DFT results

formula	space group	system	functional	remark	result	measured
A15 wolfram	-	(311) facet, 3.6 Å thick film	HSE06	-	computed bandgap energy 0.0 eV	bulk W (β, Pm-3n): band gap 0 eV (a metal, no gap)
wurtzite BP	P63mc	As substituting for B, 1 in 24	LDA	-	computed maximum gap around the Fermi energy 0.367 eV; computed occupied-unoccupied gap 0.000 eV	undoped BP (zinc blende, F-43m): band gap 2.0 eV
orthorhombic Ga4PtY	Cmcm, orthorhombic	(110) facet, 12.2 Å thick film	r2SCAN	-	work function 3.8 eV	-
double perovskite La2NaO6Ru	-	Mg-on-Na substitution, 1-in-4 replacement	r²SCAN+D3(BJ)-ATM	not the ground state	substitution energy -2.1 eV	-
rhombohedral arsenic	-	two-dimensional crystal, 3-layer-thick film	LDA	-	cleaving energy 0.7 J m⁻²	-
orthorhombic Co13Ga3	Amm2, orthorhombic	Si-on-Ga substitution (next to 11 Co and 1 Ga), 1-in-6 replacement	r2SCAN	doubtful: it includes the strain energy of another functional's geometry	substitution energy -0.4 eV	-
trigonal Cd7HgS6Se2	P3m1, trigonal	-	HSE06	-	computed maximum gap around the Fermi energy 1.165 eV; computed occupied-unoccupied gap 1.165 eV	-
tetragonal MgScZr	I4mm, tetragonal	-	EV93	-	computed bandgap energy 0.0 eV	-
monoclinic KAsF6 (potassium hexafluoroarsenate(V))	C2/m, monoclinic	(001) facet, 4.2 Å thick film	PBEsol	-	conduction band minimum below the vacuum level 3.5 eV	-
orthorhombic Cu11LiPt4	Ama2, orthorhombic	two widely spaced dopants	SevenNet-l3i5 (machine-learned potential)	-	E_int of the pair (< 0 for attraction) 0.019 eV	-
hexagonal In3Sn3Y10	P-62m, hexagonal	Zn-on-Sn substitution, 1-in-6 replacement	r²SCAN+SOC	-	DOS within ~0.4 eV of EF 0.788 states/eV per atom	-
monoclinic ScSe4Te	C2/m, monoclinic	-	HSE12s+SOC	-	computed bandgap energy 0.0 eV	-